Computed values

In4GaSb5 [I-4, no. 82] by BEEF-vdW => calculated bandgap energy 0.0 eV [measured: Ga0.2In0.8Sb (alloy, F-43m): band gap 0.23 eV (polycrystal, 300 K, electrical and optical)]
Ga2GeTe [I-42d] by r2SCAN => formation energy per atom -0.2 eV/atom
Fr2YInI6 [Fm-3m, no. 225] by r2SCAN => electron band mass 0.58 m_e
fluorite-type platinum dialuminide, +1.12% shear strain between [001] and [110] by PBEsol => calculated bandgap energy 0.0 eV [measured: unstrained PtAl2 (Fm-3m): band gap 0 eV (a metal, no gap)]
HgZn3S3Se [P3m1, no. 156] by PBEsol => Debye temperature derived from elastic moduli 263.4 K
LaZn3Si [I4mm, no. 107], on the lattice of LaZn3Al by HISS+SOC => calculated bandgap energy 0.0 eV
Ba4N2HI [R-3m, no. 166], +2.25% uniaxial strain along [0001] by r2SCAN => avg. transverse strain εT -0.477 %
cinnabar (mercury(II) sulfide) [P3221, no. 154] by r2SCAN+D3(BJ) (remark: doubtful: two programs disagree under rev-vdW-DF2) => cell parameter a 4.184 Å [measured: a = 4.149, c = 9.495 Å (α, cinnabar)]
LaScSb [P4/nmm, no. 129] by SevenNet-l3i5 (machine-learned potential) => mean atomic volume 29 Å³/atom
TiSn3O8 [C222] by PBEsol => mean atomic volume 13 Å³/atom
CaTiPt2Ge [I-4m2, no. 119] by HSE06 => elastic constant C33 196.8 GPa, elastic constant C44 35.16 GPa, Poisson's ratio (Voigt–Reuss–Hill average) 0.406, longitudinal acoustic velocity (polycrystalline average) 4.056 km s⁻¹, shear sound speed (polycrystalline) 1.615 km s⁻¹, Debye temperature derived from elastic moduli 204.3 K
CsK4H5 [C2/m, no. 12] by PET-MAD-S 1.6 (machine-learned potential) => mean atomic volume 24 Å³/atom